{"compound": "KMg4As3", "space_group": "R-3m", "method": "PBEsol", "average volume per atom [Å3/atom]": 24.8}
{"compound": "Sc2ZrTiAu8", "space_group": "I4/mmm", "method": "HSEsol", "average volume per atom [Å3/atom]": 17.6}
{"compound": "Pt2AgAu", "space_group": "P2/m", "method": "r2SCAN", "average volume per atom [Å3/atom]": 16.1}
{"compound": "Rb2PdF2Cl2", "space_group": "Pmm2", "method": "TM", "average volume per atom [Å3/atom]": 24.8}
{"compound": "MgAcGeBr", "space_group": "R-3m", "system": "at 1 GPa", "method": "r2SCAN+D3(BJ)", "average volume per atom [Å3/atom]": 29.7}
{"compound": "SrAuIn2Ge", "space_group": "I4mm", "method": "r2SCAN+SOC", "average volume per atom [Å3/atom]": 24.5}
{"compound": "Pd2ZnAl", "space_group": "Fm-3m", "method": "TM", "average volume per atom [Å3/atom]": 13.9}
{"compound": "SiGe", "space_group": "Fmmm", "system": "at 3 GPa", "method": "PET-OMAD-S (machine-learned potential)", "average volume per atom [Å3/atom]": 21.6}